Simulation summary

## GaAl<sub>2</sub>InSc<sub>4</sub>N<sub>8</sub> [P2/m], silicon on the aluminum site, sublattice concentration 1/4
DFT-r2SCAN results
calculated widest gap near the Fermi level: 0.970 eV
calculated gap between filled and empty levels: 0.000 eV